Computed values

Formula  System  Theory  Remark  Result
low-density a-InGaZnO4 model with ρ = 4.75 g·cm⁻³  Ga atom (bonded to 5 O at 1.87 to 2.04 Å), quenched sample no. 1, free of defects  LAK on r2SCAN geometries  such values missed their lab check; a learned potential made the glass  ⁷¹Ga C_Q 6.4 MHz
AlH3(NEtMe2) adsorbed on α-cristobalite SiO2(101) with 4.9 single silanols per nm²  not dissociated, surface concentration 0.61E14 cm-2  RPBE-D3//r2SCAN+rVV10  the same calculation in r2SCAN+rVV10 missed its lab check  adsorption energy E_ads (negative = exothermic) -0.69 eV